DFT results

At the r²SCAN level, an O atom (bonded to 1 In, 1 Ga and 2 Zn at 1.90 to 2.13 Å) in low-density a-InGaZnO4 (ρ = 5.24 g/cm³) (quenched structure 4, no defects) (remark: such values missed their lab check; a learned potential made the glass) shows an oxygen-17 quadrupolar coupling C_Q of 1.73 MHz and an electric field gradient asymmetry parameter of 0.71.